Cd2AlPN4 [Pmn2_1]
functional: DFT-PBEsol
direction-averaged hole mass m_h (harmonic mean): 1.262 m_e
VRH shear modulus G: 74.97 GPa
aggregate Young's modulus Y (VRH): 196.1 GPa
Voigt-Reuss-Hill Poisson ratio ν_VRH: 0.308
polycrystalline longitudinal elastic wave velocity v_l: 6.782 km s⁻¹

Sc4GaAlN6 [Amm2]
functional: TM
direction-averaged hole mass m_h (harmonic mean): 0.342 m_e

Pd2P4S5O7 [P1]
functional: DFT-PBEsol
direction-averaged hole mass m_h (harmonic mean): 2.637 m_e
VRH shear modulus G: 20.79 GPa
aggregate Young's modulus Y (VRH): 51.90 GPa
frequency of the highest optical mode at Γ in the computed cell: 1141 cm^-1
Voigt-Reuss-Hill Poisson ratio ν_VRH: 0.248
polycrystalline longitudinal elastic wave velocity v_l: 4.233 km s⁻¹

Ba2CdO3 [Immm]
functional: TASK
direction-averaged hole mass m_h (harmonic mean): 1.340 m_e

YLuPdZnO6 [R3]
functional: DFT (r2SCAN)
direction-averaged hole mass m_h (harmonic mean): 1.680 m_e
frequency of the highest optical mode at Γ in the computed cell: 638.9 cm^-1
ΔE_mix vs. R-3 Y2PdZnO6 and R-3 Lu2PdZnO6: 0.836 meV atom⁻¹

Cd2BeZnS2Se2 [Pm]
functional: HLE16
direction-averaged hole mass m_h (harmonic mean): 0.603 m_e

AgGeP [R3m]
functional: DFT (r2SCAN)
direction-averaged hole mass m_h (harmonic mean): 0.274 m_e

ordered Sc0.4In0.6N [Imm2]
functional: DFT-PBEsol
direction-averaged hole mass m_h (harmonic mean): 0.705 m_e
VRH shear modulus G: 47.35 GPa
aggregate Young's modulus Y (VRH): 127.7 GPa
Voigt-Reuss-Hill Poisson ratio ν_VRH: 0.348
polycrystalline longitudinal elastic wave velocity v_l: 6.021 km s⁻¹